{"formula": "dehydrated amorphous SiO2 surface exposing strained silicon atoms and bearing 1.4 free OH groups per square nanometer", "case": "C atom (in C2H4O; bonded to 3 H and C) of reacted MeCHO (inserted into a surface Si-O bond), θ = 0.69 nm⁻²", "xc": "PBEsol ΔSCF on r²SCAN+rVV10 geometries", "remark": "not checked against measurements; one small patch, and a learned potential made the glass; the surface is metastable, as it has a lower form; other products may be lower", "core-level C 1s binding-energy shift (relative to C bonded to 3 H and C in gaseous MeCHO) [eV]": -1.07}